Within HSE, a Ge atom (bonded to 3 O at 1.86 to 1.92 Å; 0.0 Å from the defect's centre; 3.4 Å into the amorphous GeO2 from the interface) at a Ge dangling bond (backed by three O) (charge -1; 3.4 Å into the amorphous GeO2 from the interface) in a stack of GeO2/Ge(001) (remark: one small model of the interface) is found to have a ground-state IAO charge of Ge of 0.80 e.

A Ge atom (bonded to 3 Si at 2.40 to 2.66 Å and 1 Ge at 2.44 Å; 3.5 Å from the defect's centre; 0.9 Å into the Si0.5Ge0.5 from the interface) at a Ge vacancy (charge -2; 3.5 Å into the Si0.5Ge0.5 from the interface) in a stack of pseudomorphic Si0.5Ge0.5/Si(001) was studied in HSE (remark: one small model of the interface), where its ground-state IAO charge of Ge equals -0.16 e.